DFT results

## CaF2-type cobalt disilicide, dilute Sb solute
r²SCAN results
remark: it replaces Si
heat of solution ΔH$_{sol}$ at the solubility limit: 1.48 eV
volume change ΔV: 10.0 Å³ per solute atom

## L12 Cu$_3$Au, dilute Ta solute
r²SCAN results
remark: it replaces Au
heat of solution ΔH$_{sol}$ at the solubility limit: 1.44 eV
volume change ΔV: 1.3 Å³ per solute atom

## CaZnGe in P6$_3$/mmc, dilute Cr solute
r²SCAN results
remark: it replaces Zn
heat of solution ΔH$_{sol}$ at the solubility limit: 0.76 eV
volume change ΔV: 5.6 Å³ per solute atom
magnetic moment of the solute atom: 3.5 μ_B

## Mg$_2$CoRh$_5$B$_2$ in P4/mbm, dilute P solute
r²SCAN results
remark: it replaces Co
heat of solution ΔH$_{sol}$ at the solubility limit: -0.71 eV
volume change ΔV: -2.7 Å³ per solute atom

## niobium monosulfide (NbS) in P-6m2, dilute Mn solute
r²SCAN results
remark: it replaces Nb
heat of solution ΔH$_{sol}$ at the solubility limit: 0.40 eV
volume change ΔV: 0.7 Å³ per solute atom
magnetic moment of the solute atom: 3.9 μ_B

## YNi$_4$As$_2$ in P4$_2$/mnm, dilute Al solute
r²SCAN results
remark: it replaces Ni
heat of solution ΔH$_{sol}$ at the solubility limit: 1.38 eV
volume change ΔV: 5.3 Å³ per solute atom

## B2 CoGa in Pm-3m, dilute Si solute
r²SCAN results
remark: it replaces Ga
heat of solution ΔH$_{sol}$ at the solubility limit: 0.05 eV
volume change ΔV: -2.3 Å³ per solute atom

## CaPd$_2$P$_2$ in I4/mmm, dilute Te solute
r²SCAN results
remark: it replaces P
heat of solution ΔH$_{sol}$ at the solubility limit: 1.83 eV
volume change ΔV: 18.5 Å³ per solute atom

## tetragonal dimolybdenum nitride, dilute Ir solute
r²SCAN results
remark: it replaces Mo
heat of solution ΔH$_{sol}$ at the solubility limit: 2.10 eV
volume change ΔV: 0.2 Å³ per solute atom

## Y$_5$Sn$_3$ in P6$_3$/mcm, dilute Ca solute
r²SCAN results
remark: it replaces Y
heat of solution ΔH$_{sol}$ at the solubility limit: 0.10 eV
volume change ΔV: 2.5 Å³ per solute atom

## L10 NiPt in P4/mmm, dilute Rh solute
r²SCAN results
remark: it replaces Pt
heat of solution ΔH$_{sol}$ at the solubility limit: 0.06 eV
volume change ΔV: -1.3 Å³ per solute atom
magnetic moment of the solute atom: 1.0 μ_B

## LaNiSn in Pnma, dilute Si solute
r²SCAN results
remark: it replaces Sn
heat of solution ΔH$_{sol}$ at the solubility limit: 0.76 eV
volume change ΔV: -9.1 Å³ per solute atom

## ZrCuSiP in P4/nmm, dilute As solute
r²SCAN results
remark: it replaces P
heat of solution ΔH$_{sol}$ at the solubility limit: 0.25 eV
volume change ΔV: 3.8 Å³ per solute atom

## Ti$_2$AlC MAX phase, dilute Ta solute
r²SCAN results
remark: it replaces Ti
heat of solution ΔH$_{sol}$ at the solubility limit: -0.05 eV
volume change ΔV: -0.5 Å³ per solute atom

## LaNiBN in P4/nmm, dilute Pd solute
r²SCAN results
remark: it replaces Ni
heat of solution ΔH$_{sol}$ at the solubility limit: 0.47 eV
volume change ΔV: 5.5 Å³ per solute atom

## TiW3 in Fm-3m, dilute Cu solute
r²SCAN results
remark: it replaces W
heat of solution ΔH$_{sol}$ at the solubility limit: 0.98 eV
volume change ΔV: -2.4 Å³ per solute atom